transition-state theory on ωB97M-V//r2SCAN+rVV10 run on amorphous SiO2 with 4.1 OH per nm², MoO2Cl2 adsorbed on a full inhibitor layer of 1,2,4-triazole (bound by triazole + OH* → C2H2N3* + H2O; 3.4 per nm²), 1.45 nm² cell (remark: not checked against measurements; one patch of a glass that a learned potential made; the slab has a lower form; with estimated vibrations) finished: Arrhenius activation energy of molecular desorption at 400 °C = 0.92 eV, log10 of the molecular desorption rate constant in s⁻¹ at 250 °C = 8.4, log10 of the molecular desorption rate constant in s⁻¹ at 400 °C = 10.4, log10 of the molecular desorption rate constant in s⁻¹ at 550 °C = 11.7
transition-state theory on ωB97M-V//r2SCAN+rVV10 run on a-HfO2 with a surface OH coverage of 6.7 per nm², methoxo(methyl)bis(methylcyclopentadienyl)hafnium adsorbed on a full inhibitor layer of butylphosphonic acid (bound by BuPO3H2 + OH* → PC4H10O3* + H2O; 3.3 per nm²), 1.19 nm² surface unit cell (remark: not checked against measurements; one patch of a glass that a learned potential made; with estimated vibrations) finished: Arrhenius activation energy of molecular desorption at 250 °C = 0.95 eV, log10 of the molecular desorption rate constant in s⁻¹ at 150 °C = 7.4, log10 of the molecular desorption rate constant in s⁻¹ at 250 °C = 9.6, log10 of the molecular desorption rate constant in s⁻¹ at 350 °C = 11.1
transition-state theory on ωB97M-V//r2SCAN+rVV10 run on H-passivated Si(100)-2×1 with each dimer atom bonded to one H, tetrakis(ethylmethylamido)hafnium adsorbed, 1.18 nm² surface unit cell (remark: not checked against measurements) finished: Arrhenius activation energy of molecular desorption at 250 °C = 0.91 eV, log10 of the molecular desorption rate constant in s⁻¹ at 150 °C = 8.8, log10 of the molecular desorption rate constant in s⁻¹ at 250 °C = 10.9, log10 of the molecular desorption rate constant in s⁻¹ at 350 °C = 12.3
transition-state theory on optB88-vdW//r2SCAN+rVV10 run on bare WC(0001), ending in W, HfCl4 adsorbed, 0.88 nm² surface unit cell (remark: not checked against measurements; a lower, reacted state exists; the adsorbed molecule has a nearly broken bond) finished: Arrhenius activation energy of molecular desorption at 250 °C = 2.24 eV, log10 of the molecular desorption rate constant in s⁻¹ at 150 °C = -9.3, log10 of the molecular desorption rate constant in s⁻¹ at 250 °C = -4.2, log10 of the molecular desorption rate constant in s⁻¹ at 350 °C = -0.7, log10 of the molecular desorption rate constant in s⁻¹ at 450 °C = 1.7
transition-state theory on optB88-vdW//r2SCAN+rVV10 run on clean Cu(111) surface, tetrakis(dimethylamido)hafnium adsorbed on a full inhibitor layer of (dimethylamino)dimethyl(octyl)silane (bound by SiMe2(nOct)(NMe2) → SiC12H28N* + ½ H2; 1.3 per nm²), less one molecule per cell,, 1.48 nm² surface unit cell (remark: not checked against measurements; with estimated vibrations) finished: Arrhenius activation energy of molecular desorption at 250 °C = 1.51 eV, log10 of the molecular desorption rate constant in s⁻¹ at 150 °C = 4.3, log10 of the molecular desorption rate constant in s⁻¹ at 250 °C = 7.8, log10 of the molecular desorption rate constant in s⁻¹ at 350 °C = 10.1
transition-state theory on HSE06-D3(BJ)//r2SCAN+rVV10 run on amorphous Si3N4 with 4.3×10¹⁴ cm⁻² NH2 and 4.3×10¹⁴ cm⁻² NH, tricarbonyl(trimethylenemethane)ruthenium adsorbed on a full inhibitor layer of butyltrihydroxysilane (bound by Si(nBu)(OH)3 + NH2* → SiC4H11O3* + NH3; 3.4 per nm²), less one molecule per cell,, 1.16 nm² surface unit cell (remark: not checked against measurements; one patch of a glass that a learned potential made; the reference layer relaxed to a lower form; the slab has a lower form; with estimated vibrations) finished: Arrhenius activation energy of molecular desorption at 250 °C = 0.59 eV, log10 of the molecular desorption rate constant in s⁻¹ at 150 °C = 10.5, log10 of the molecular desorption rate constant in s⁻¹ at 250 °C = 11.9, log10 of the molecular desorption rate constant in s⁻¹ at 350 °C = 12.8
transition-state theory on rev-vdW-DF2//r2SCAN+rVV10 run on Ru(0001) with a (2×2) overlayer of 0.25 ML O in hcp hollow sites, bis(cyclopentadienyl)ruthenium adsorbed, 1.01 nm² surface unit cell (remark: not checked against measurements) finished: Arrhenius activation energy of molecular desorption at 250 °C = 0.81 eV, log10 of the molecular desorption rate constant in s⁻¹ at 150 °C = 7.0, log10 of the molecular desorption rate constant in s⁻¹ at 250 °C = 8.9, log10 of the molecular desorption rate constant in s⁻¹ at 350 °C = 10.1, log10 of the molecular desorption rate constant in s⁻¹ at 450 °C = 11.0
transition-state theory on optB88-vdW//r2SCAN+rVV10 run on clean W(110) surface, butylamine adsorbed, 1.13 nm² surface unit cell (remark: not checked against measurements) finished: Arrhenius activation energy of molecular desorption at 250 °C = 1.56 eV, log10 of the molecular desorption rate constant in s⁻¹ at 150 °C = -0.6, log10 of the molecular desorption rate constant in s⁻¹ at 250 °C = 3.0, log10 of the molecular desorption rate constant in s⁻¹ at 350 °C = 5.4, log10 of the molecular desorption rate constant in s⁻¹ at 450 °C = 7.1
transition-state theory on ωB97M-V//r2SCAN+rVV10 run on a-Al2O3 with a surface OH coverage of 7.2 per nm², bis(ethylcyclopentadienyl)ruthenium adsorbed on a full inhibitor layer of aniline (bound by aniline + OH* → C6H6N* + H2O; 4.5 per nm²), less one molecule per cell,, 1.11 nm² surface unit cell (remark: not checked against measurements; crowded by its periodic images; one patch of a glass that a learned potential made; the slab has a lower form; with estimated vibrations) finished: Arrhenius activation energy of molecular desorption at 250 °C = 0.73 eV, log10 of the molecular desorption rate constant in s⁻¹ at 150 °C = 9.6, log10 of the molecular desorption rate constant in s⁻¹ at 250 °C = 11.2, log10 of the molecular desorption rate constant in s⁻¹ at 350 °C = 12.4
transition-state theory on optB88-vdW//r2SCAN+rVV10 run on amorphous WO3 with 4.1 × 10¹⁴ OH/cm² (model of W native oxide), bis(ethylcyclopentadienyl)ruthenium adsorbed, 1.46 nm² surface unit cell (remark: not checked against measurements; one patch of a glass that a learned potential made) finished: Arrhenius activation energy of molecular desorption at 250 °C = 1.22 eV, log10 of the molecular desorption rate constant in s⁻¹ at 150 °C = 3.3, log10 of the molecular desorption rate constant in s⁻¹ at 250 °C = 6.1, log10 of the molecular desorption rate constant in s⁻¹ at 350 °C = 8.0, log10 of the molecular desorption rate constant in s⁻¹ at 450 °C = 9.3
transition-state theory on rev-vdW-DF2//r2SCAN+rVV10 run on bare Co(0001), butanal adsorbed, 0.84 nm² cell (remark: this method missed its lab check on desorption) finished: Arrhenius activation energy of molecular desorption at 250 °C = 0.95 eV, log10 of the molecular desorption rate constant in s⁻¹ at 150 °C = 6.7, log10 of the molecular desorption rate constant in s⁻¹ at 250 °C = 8.9, log10 of the molecular desorption rate constant in s⁻¹ at 350 °C = 10.4, log10 of the molecular desorption rate constant in s⁻¹ at 450 °C = 11.4
transition-state theory on r2SCAN+rVV10 run on bare Mo(110), ethanol adsorbed, 1.12 nm² cell finished: Arrhenius activation energy of molecular desorption at 250 °C = 0.99 eV, log10(A_des / s⁻¹) for molecular desorption at 250 °C = 16.7, log10 of the molecular desorption rate constant in s⁻¹ at 150 °C = 4.9, log10 of the molecular desorption rate constant in s⁻¹ at 250 °C = 7.1, log10 of the molecular desorption rate constant in s⁻¹ at 350 °C = 8.7, log10 of the molecular desorption rate constant in s⁻¹ at 450 °C = 9.7